DFT results

HSE06 run on monoclinic Sr₂LuNbO₆ (No. 14) finished: calculated min. direct gap = 4.959 eV
rSCAN run on monoclinic CaZnP(001) slab (No. 12), 12.5 Å film finished: EA = 2.06 eV
r2SCAN run on orthorhombic Ti₂NbCo₃ (No. 74) finished: heat of formation = -0.22 eV/atom
PBEsol run on rhombohedral ordered ZnS₀.₇₅Te₀.₂₅ (No. 160), neutral missing zinc atom (site 1 of 4), 32-atom cell, from the pure elements (remark: doubtful) finished: formation energy E_f = 2.04 eV
MACE-MPA-0+D3(BJ) (machine-learned potential) run on triclinic Rb₄CuSi₂O₇ (No. 2), neutral missing oxygen atom (site 4 of 4), 28-atom cell, from the pure elements finished: formation energy E_f = 4.88 eV
HSE06 run on scheelite-type SrMoO₄ (No. 88) finished: calculated largest spacing between adjacent energy levels near the Fermi level = 5.183 eV, calculated ε(lowest unoccupied) − ε(highest occupied) = 5.183 eV
r2SCAN run on orthorhombic Bi₂SSe₂(001) slab (No. 62), 5.8 Å film finished: specific surface energy = 0.32 J m⁻²
optPBE-vdW run on trigonal HfTaS₂Se₂ (No. 164), chlorine atom occupying a selenium lattice site, 1 in 8 finished: density of states within about 0.4 eV of the Fermi energy = 0.327 states/eV per atom
MACE-MPA-0 (machine-learned potential) run on tetragonal SrTiNiAs₂ (No. 119) finished: compression modulus = 68 GPa
HSE06 run on monoclinic In₅NP₄ (No. 8), neutral native indium interstitial, 30-atom cell finished: calculated largest spacing between adjacent energy levels near the Fermi level = 0.871 eV, calculated ε(lowest unoccupied) − ε(highest occupied) = 0.000 eV
HSE06 run on monoclinic K₂MgZrSeS₃ (No. 6) (remark: doubtful: it includes the strain energy of another functional's geometry) finished: E_mix (ref. K₂MgZrS₄ and K₂MgZrSe₄, both P2/m) = 1.143 meV/atom
HSE06 run on monoclinic ScTl₂SbTe₄ (No. 10), mercury atom occupying a thallium lattice site (site 1 of 2), 1 in 8 (remark: doubtful: it includes the strain energy of another functional's geometry) finished: energy of substitution = 0.90 eV
PBEsol+DMFT run on trigonal Zr₂VCN₂ (No. 156), neutral missing carbon atom, 24-atom cell finished: largest long-lived d-shell local moment in the paramagnetic state = 0.554 Bohr magnetons, largest equal-time local magnetic moment of any d shell = 1.891 Bohr magnetons
LDA run on Sn2Ge3S2Se3 (Cm) finished: calculated ε(lowest unoccupied) − ε(highest occupied) = 0.059 eV
PBEsol run on triclinic Ti₅CrC₂N₄ (No. 1), neutral missing titanium atom (site 1 of 5), 24-atom cell finished: density of states within about 0.4 eV of the Fermi energy = 0.344 states/eV per atom, spin polarisation in the vicinity of the Fermi level = 16.60 %, net spin magnetization integrated over the cell = 3.672 Bohr magnetons, largest atomic spin magnetic moment = 1.691 Bohr magnetons
WC run on YGe2NbO8 (I-4m2), Fe substituting for Ge (site 1 of 2), 1 in 6 finished: calculated ε(lowest unoccupied) − ε(highest occupied) = 0.000 eV
WC run on NaGaO₂, (010)-oriented slab, about 7 Å thick finished: calculated energy band gap = 2.49 eV
PBEsol run on IrRh2In3 (Cmmm) finished: compression modulus = 183 GPa
rev-vdW-DF2 run on orthorhombic NbW₂MoS₈ (No. 25), neutral native niobium interstitial, 24-atom cell, from the pure elements (remark: doubtful: the cells may differ in a second way, such as a distortion that only some of them made, so their differences needn't come from the stated change) finished: formation energy E_f = 0.08 eV
r2SCAN run on tetragonal ordered Sr₀.₅Ca₀.₅O(110) slab (No. 123), 17.4 Å film finished: calculated energy band gap = 3.03 eV
r2SCAN+rVV10 run on monoclinic MgSn₄Se₅ (No. 12) (remark: doubtful: it includes the strain energy of another functional's geometry) finished: heat of formation = -0.62 eV/atom
PET-OMat-S (machine-learned potential) run on orthorhombic Ag₂CrGaF₈ (No. 65) finished: cell volume per atom = 15.1 Å^3/atom
r2SCAN run on GdY3Sc4O12 (Pm) finished: direction-averaged hole mass mh (harmonic mean) = 1.015 m_0, Voigt–Reuss–Hill shear modulus = 89.19 GPa, E_Hill = 229.3 GPa, ω_max(Γ) of the simulation cell = 665.6 cm^-1, largest atomic spin magnetic moment = 6.915 Bohr magnetons, E_mix (ref. GdScO₃ and YScO₃, both Pnma) = 0.441 meV/atom
r2SCAN+rVV10 run on hexagonal FeNi₂ (No. 189), neutral hydrogen interstitial defect, 27-atom cell finished: density of states within about 0.4 eV of the Fermi energy = 0.762 states/eV per atom, spin polarisation in the vicinity of the Fermi level = -64.14 %, net spin magnetization integrated over the cell = 37.62 Bohr magnetons, largest atomic spin magnetic moment = 3.020 Bohr magnetons
LDA run on MgZr₂, (10-11)-oriented slab, about 14 Å thick, with Cd for the outermost Mg finished: WF = 4.20 eV
PBEsol+D3(BJ) run on Ba2ZnNAs (P21/m), (010) surface, 8.3 Å film (remark: doubtful: it includes the strain energy of another functional's geometry) finished: specific surface energy = 1.19 J m⁻²
GW (G₀W₀@r2SCAN) run on MgH4O2I2 (C2/m), Te substituting for I, 1 in 6 finished: calculated largest spacing between adjacent energy levels near the Fermi level = 2.489 eV, calculated ε(lowest unoccupied) − ε(highest occupied) = 2.284 eV
PBEsol run on orthorhombic MnPt₆Zn₅ (No. 65) (remark: not the ground state) finished: cell volume per atom = 14.0 Å^3/atom
HLE17 run on CaNb2O6 (C2/m), neutral Ca vacancy, 36-atom cell finished: net spin magnetization integrated over the cell = 2 Bohr magnetons, largest atomic spin magnetic moment = 0.305 Bohr magnetons
r2SCAN run on rhombohedral NiGeO₃ (No. 148) finished: cell volume per atom = 9.6 Å^3/atom
PBEsol run on hexagonal Mg₃Y₃RhPd₂ (No. 189) finished: heat of formation = -0.64 eV/atom
r2SCAN+rVV10 run on ScTi2VO6 (R3), neutral Ti interstitial, 40-atom cell, from the pure elements (remark: doubtful: it includes the strain energy of another functional's geometry) finished: formation energy E_f = 0.67 eV